1. zinc-blende BN, -2.4% uniaxial strain parallel to [110]: GGA-PBEsol mean electron effective mass 0.38 m_e
2. γ-Mg2GeO4: r²SCAN mean electron effective mass 0.34 m_e